Calculated properties

Q: What does DFT-r2SCAN give for Bi substituting for Rh at the (111) coherent twin boundary in Rh (space group Fm3̄m)?
A: The Bader charge of Bi at the site nearest the fault plane is 0.67 e, the nearest-neighbor distance of Bi on the site nearest the fault plane is 2.75 Å, the Bader charge of Bi far from the fault is 0.68 e, the distance between Bi and its closest neighboring atom, far from the fault is 2.747 Å and the relaxation volume at a bulk-like site far from the fault plane is 8.9 Å^3.